r2SCAN predicts that K2Cu2PtS4 [C2/m] has a D_calc of 4.89 g/cc, an energy relative to competing phases of 78 meV atom⁻¹ and an E_coh of 3.71 eV atom⁻¹.
Experimentally, Cu2CdSiS4 (orthorhombic, Pmn21) has a density of 4.27 g/cm³ (X-ray density). r²SCAN+rVV10 predicts that Cu₂CdSiS₄ [I4̄2m] has a D_calc of 4.36 g/cc, an energy relative to competing phases of -15 meV atom⁻¹ and an E_coh of 3.98 eV atom⁻¹.
r²SCAN0 gives Ba₂₆MgO₂₇ [R3m] a D_calc of 5.94 g/cc.
As measured, ZrSi (phase not stated) has a density of 5.65 g/cm³ (X-ray). r2SCAN gives zirconium monosilicide (ZrSi) [Cmmm] a D_calc of 5.51 g/cc, an energy relative to competing phases of 52 meV atom⁻¹, an E_coh of 6.11 eV atom⁻¹ and an electronic density of states at the Fermi level N(E_F) of 0.27 per eV per atom.
optB88-vdW gives Li₁₄Pt₅B₁₀C₁₀ [R3̄m] a D_calc of 5.97 g/cc, an energy relative to competing phases of 37 meV atom⁻¹ and an electronic density of states at the Fermi level N(E_F) of 0.12 per eV per atom.
r2SCAN predicts that Be₂B₅C₅ [P2₁/m] has a D_calc of 2.26 g/cc, an energy relative to competing phases of 131 meV atom⁻¹, an E_coh of 6.40 eV atom⁻¹ and an electronic density of states at the Fermi level N(E_F) of 0.19 per eV per atom.
Experiment gives CeSi (Pnma) a density of 5.694 g/cm³ (X-ray). r2SCAN gives cerium monosilicide (CeSi) [I4₁/amd] a D_calc of 5.73 g/cc, an E_coh of 5.05 eV atom⁻¹ and an electronic density of states at the Fermi level N(E_F) of 0.508 per eV per atom.
r2SCAN predicts that LuIn3O6 [P1] has a D_calc of 7.67 g/cc, an energy relative to competing phases of 16 meV atom⁻¹ and an E_coh of 5.19 eV atom⁻¹.
r2SCAN predicts that Ti₄Ru₇As₆ [Im3̄m] has a D_calc of 8.86 g/cc, an energy relative to competing phases of 89 meV atom⁻¹, an E_coh of 5.29 eV atom⁻¹ and an electronic density of states at the Fermi level N(E_F) of 0.63 per eV per atom.
r2SCAN gives KYMgCdSe₂S₂ [R3m] a D_calc of 3.78 g/cc, an energy relative to competing phases of 29 meV atom⁻¹ and an E_coh of 3.98 eV atom⁻¹.
r2SCAN predicts that Na₃Ga₃Sb₄O₁₂ [I4̄3d] has a D_calc of 3.91 g/cc, an energy relative to competing phases of 34 meV atom⁻¹ and an E_coh of 4.29 eV atom⁻¹.
r²SCAN+U predicts that LaNiF₆ [P1̄] has a D_calc of 5.55 g/cc and an energy relative to competing phases of 31 meV atom⁻¹.